Simulation summary

ωB97M-V//ωB97X-D3(BJ) gives the gas-phase ion-pair formation e⁻ + GeFI2 → GeI2⁺ + F⁻ + e⁻ (remark: not checked against measurements) a thermochemical onset at 0 K of 9.07 eV.
PBE0-D3(BJ)//ωB97X-D3(BJ) gives the gas-phase dissociative electron attachment e⁻ + Si(OSiH3) → Si + SiH3O⁻ (remark: not checked against measurements) a thermochemical onset at 0 K of 2.01 eV.
r²SCAN-D4//ωB97X-D3(BJ) predicts that dissociative electron capture by gaseous RhI(CO)3 to form the RhI(CO)2⁻ anion and neutral CO (remark: not checked against measurements) has a thermochemical onset at 0 K of -0.95 eV.
CCSD(T)//ωB97X-D3(BJ) predicts that the GeHBr + Br⁻ channel of DEA to gaseous GeHBr2 (remark: not checked against measurements) has a thermochemical onset at 0 K of -1.31 eV.
B2GP-PLYP-D3(BJ)//ωB97X-D3(BJ) predicts that the gas-phase dissociative ionization e⁻ + SnH2Br → SnHBr + H⁺ + 2 e⁻ (remark: not checked against measurements) has a thermochemical onset at 0 K of 15.05 eV.
ωB97M-V//ωB97X-D3(BJ) gives the gas-phase dissociative ionization e⁻ + MoO2Cl(NMe2) → MoO2Cl⁺ + NMe2 + 2 e⁻ (remark: not checked against measurements) a thermochemical onset at 0 K of 12.98 eV.
B2GP-PLYP-D3(BJ)//ωB97X-D3(BJ) predicts that the gas-phase ion-pair formation e⁻ + Ru(CO)3(CNMe) → Ru(CO)2(CNMe)⁻ + CO⁺ + e⁻ (CNMe: methyl isocyanide) (remark: not checked against measurements) has a thermochemical onset at 0 K of 14.60 eV.
ωB97M-V//ωB97X-D3(BJ) predicts that the ionizing collision of an electron with a free ZnClBr molecule producing ZnBr + Cl⁺ + 2e (remark: not checked against measurements) has a thermochemical onset at 0 K of 17.36 eV.
CCSD(T)//ωB97X-D3(BJ) predicts that the gas-phase ion-pair formation e⁻ + AlMeCl2 → AlMeCl⁺ + Cl⁻ + e⁻ (remark: not checked against measurements) has a thermochemical onset at 0 K of 8.54 eV.
r²SCAN-D4//ωB97X-D3(BJ) gives the gas-phase dissociative ionization e⁻ + SnMe2(CF3) → SnMe2 + CF3⁺ + 2 e⁻ (remark: not checked against measurements) a thermochemical onset at 0 K of 10.81 eV.
PBE0-D3(BJ)//ωB97X-D3(BJ) predicts that the gas-phase dissociative electron attachment e⁻ + WSF3 → WF3 + S⁻ (remark: not checked against measurements; a ground state's spin is unsure) has a thermochemical onset at 0 K of 2.84 eV.
B2GP-PLYP-D3(BJ)//ωB97X-D3(BJ) predicts that the ionizing collision of an electron with a free TiCl2Br molecule producing TiCl2 + Br⁺ + 2e (remark: not checked against measurements) has a thermochemical onset at 0 K of 15.50 eV.
PBE0-D3(BJ)//ωB97X-D3(BJ) gives the gas-phase dissociative electron attachment e⁻ + GaMe(NMe2)2 → Ga(NMe2)2⁻ + CH3 (remark: not checked against measurements) a thermochemical onset at 0 K of 1.62 eV.
B2GP-PLYP-D3(BJ)//ωB97X-D3(BJ) predicts that the gas-phase dissociative ionization e⁻ + Pt(CO)2(NCMe) → Pt(CO)2⁺ + MeCN + 2 e⁻ (NCMe: acetonitrile) (remark: not checked against measurements) has a thermochemical onset at 0 K of 9.63 eV.
r²SCAN-D4//ωB97X-D3(BJ) predicts that the gas-phase dissociative electron attachment e⁻ + MnI(CO)2 → Mn(CO)2 + I⁻ (remark: not checked against measurements) has a thermochemical onset at 0 K of -0.42 eV.
r²SCAN-D4//ωB97X-D3(BJ) gives the gas-phase dissociative ionization e⁻ + CaH2 → CaH⁺ + H + 2 e⁻ (remark: not checked against measurements) a thermochemical onset at 0 K of 8.05 eV.
B2GP-PLYP-D3(BJ)//ωB97X-D3(BJ) gives ion-pair production in the gas phase (e + SeOBr2 → SeBr2⁺ + O⁻ + e) (remark: not checked against measurements) a thermochemical onset at 0 K of 11.04 eV.
B2GP-PLYP-D3(BJ)//ωB97X-D3(BJ) gives ion-pair production in the gas phase (e + BCl2(NH3) → BCl(NH3)⁺ + Cl⁻ + e) (remark: not checked against measurements) a thermochemical onset at 0 K of 7.27 eV.
B2GP-PLYP-D3(BJ)//ωB97X-D3(BJ) gives the Ti(OH)2 + F⁻ channel of DEA to gaseous TiF(OH)2 (remark: not checked against measurements) a thermochemical onset at 0 K of 2.96 eV.
r²SCAN-D4//ωB97X-D3(BJ) predicts that the gas-phase dissociative ionization e⁻ + SiH3(tBu) → SiH2(tBu) + H⁺ + 2 e⁻ (remark: not checked against measurements) has a thermochemical onset at 0 K of 17.35 eV.
B2GP-PLYP-D3(BJ)//ωB97X-D3(BJ) gives the gas-phase EI fragmentation SiOI + e⁻ → [SiO]⁺ + I + 2e⁻ (remark: not checked against measurements) a thermochemical onset at 0 K of 12.19 eV.
CCSD(T)//ωB97X-D3(BJ) gives the gas-phase ion-pair formation e⁻ + InMe(OH) → InMe⁺ + OH⁻ + e⁻ (remark: not checked against measurements) a thermochemical onset at 0 K of 8.07 eV.
ωB97M-V//ωB97X-D3(BJ) predicts that the gas-phase dissociative electron attachment e⁻ + C2H5Cl → C2H5⁻ + Cl (parent molecule: chloroethane) (remark: not checked against measurements) has a thermochemical onset at 0 K of 3.85 eV.
PBE0-D3(BJ)//ωB97X-D3(BJ) gives the ionizing collision of an electron with a free GeH2F2 molecule producing GeHF2 + H⁺ + 2e (remark: not checked against measurements) a thermochemical onset at 0 K of 17.03 eV.
ωB97M-V//ωB97X-D3(BJ) gives the gas-phase EI fragmentation HfCl3Br + e⁻ → [HfCl3]⁺ + Br + 2e⁻ (remark: not checked against measurements) a thermochemical onset at 0 K of 12.23 eV.
B2GP-PLYP-D3(BJ)//ωB97X-D3(BJ) predicts that ion-pair production in the gas phase (e + Zn(SiCl3)Cl → Zn(SiCl3)⁺ + Cl⁻ + e) (remark: not checked against measurements) has a thermochemical onset at 0 K of 8.12 eV.
r²SCAN-D4//ωB97X-D3(BJ) predicts that the gas-phase dissociative electron attachment e⁻ + SnMe2(CF3) → SnMe(CF3) + CH3⁻ (remark: not checked against measurements) has a thermochemical onset at 0 K of 1.69 eV.
CCSD(T)//ωB97X-D3(BJ) gives the reaction SnO(OH)2(g) + e⁻ → Sn(OH)2⁻(g) + O(g) (remark: not checked against measurements) a thermochemical onset at 0 K of 1.96 eV.
ωB97M-V//ωB97X-D3(BJ) gives the gas-phase ion-pair process e⁻ + W(OH)3 → W(OH)2⁺ + OH⁻ + e⁻ (remark: not checked against measurements; a ground state's spin is unsure) a thermochemical onset at 0 K of 9.60 eV.
ωB97M-V//ωB97X-D3(BJ) predicts that the ionizing collision of an electron with a free SbHF molecule producing SbF + H⁺ + 2e (remark: not checked against measurements) has a thermochemical onset at 0 K of 16.01 eV.
ωB97M-V//ωB97X-D3(BJ) gives the gas-phase ion-pair formation e⁻ + MoCpCl → MoCp⁺ + Cl⁻ + e⁻ (remark: not checked against measurements) a thermochemical onset at 0 K of 7.47 eV.
r²SCAN-D4//ωB97X-D3(BJ) gives the gas-phase dissociative ionization e⁻ + AlCpCl2 → AlCl2⁺ + Cp + 2 e⁻ (remark: not checked against measurements) a thermochemical onset at 0 K of 11.20 eV.